DFT results

Crystal	Space group	Method	Result
LiSnF3	P63mc, no. 186	HSE06+D3	ΔE vs. competing phases 35 meV/atom
MnFeO2(OH)2	Fdd2, no. 43	r²SCAN	ΔE vs. competing phases 30 meV/atom
Li4CoO3(O2)	C2/m, no. 12	r2SCAN+U	ΔE vs. competing phases 42 meV/atom
PrNiO3	Pnma	r²SCAN	ΔE vs. competing phases -110 meV/atom
LiAlTe2	Cc, no. 9	r2SCAN+rVV10	ΔE vs. competing phases -53 meV/atom
BaCaIrH5	P4/nmm, no. 129	r²SCAN	ΔE vs. competing phases 29 meV/atom
TmScTeS2	Pmmn, no. 59	r²SCAN	ΔE vs. competing phases 18 meV/atom
Th2CF2	R-3m, no. 166	r2SCAN+rVV10	ΔE vs. competing phases 31 meV/atom; DOS at EF 0.31 per eV per atom
Th3NbInSn4	Cmcm, no. 63	r²SCAN	ΔE vs. competing phases 30 meV/atom; DOS at EF 0.54 per eV per atom
CrFe2Co2B5	P21/m, no. 11	r²SCAN	ΔE vs. competing phases 18 meV/atom; cohesive energy (E_coh) 5.61 eV atom⁻¹; DOS at EF 0.35 per eV per atom
RaBa2Lu2UO9	P63/mmc	r²SCAN	ΔE vs. competing phases 41 meV/atom
Ti3Co5Ga2Al	P3m1, no. 156	GGA-PBE	ΔE vs. competing phases 15 meV/atom
BiOF	Cccm, no. 66	HSE	ΔE vs. competing phases 149 meV/atom
Cs2KAs	P63/mmc	r2SCAN+rVV10	ΔE vs. competing phases -6 meV/atom
CaNi(SeO3)2	C2/c, no. 15	r2SCAN+U	ΔE vs. competing phases 6 meV/atom
RbBiSnSe3	R3m, no. 160	r2SCAN+rVV10	ΔE vs. competing phases 30 meV/atom
NaVWO6	P-1, no. 2	r²SCAN	ΔE vs. competing phases 5 meV/atom
BaMnSi2O6	Pmn21, no. 31	r2SCAN+U	ΔE vs. competing phases 68 meV/atom
LaVGe	I4/mmm, no. 139	r²SCAN	ΔE vs. competing phases 103 meV/atom; DOS at EF 0.31 per eV per atom
Cu2AlBS4	I-4, no. 82	r²SCAN	ΔE vs. competing phases 12 meV/atom
KCaAs	F-43m, no. 216	r2SCAN+rVV10	ΔE vs. competing phases 364 meV/atom
CrNbF6	P-1, no. 2	r2SCAN+U	ΔE vs. competing phases 30 meV/atom
AgZnVO4	Pc, no. 7	r²SCAN	ΔE vs. competing phases 26 meV/atom
HfNbTe	P4/nmm, no. 129	r2SCAN+D4	ΔE vs. competing phases 27 meV/atom; DOS at EF 0.72 per eV per atom
NaBaNbTcO6	F-43m, no. 216	r²SCAN	ΔE vs. competing phases 15 meV/atom
PbNiPdF6	P21, no. 4	r2SCAN+U	ΔE vs. competing phases 65 meV/atom
LaCo	R-3m, no. 166	r²SCAN	ΔE vs. competing phases 16 meV/atom; DOS at EF 0.70 per eV per atom
Nb2Co2GaSb	R3m, no. 160	r²SCAN	ΔE vs. competing phases -31 meV/atom
Li3FeN2	Cm, no. 8	r²SCAN	ΔE vs. competing phases 19 meV/atom
FeF4	Fdd2, no. 43	r2SCAN+U	ΔE vs. competing phases 37 meV/atom
ZrCuSiP	P4/nmm, no. 129	r²SCAN	ΔE vs. competing phases 18 meV/atom; DOS at EF 0.14 per eV per atom
CoF4	Fdd2, no. 43	r2SCAN+U	ΔE vs. competing phases 57 meV/atom